Computed values

According to r2SCAN+D4, a neutral N interstitial in In5BN6 [Cm] (36-atom cell) has a net μ_spin per cell of 0.926 μ_B and a maximum site-projected spin moment of 0.302 μ_B. According to LDA, sodium sulphate-V has a calculated energy band gap of 5.23 eV.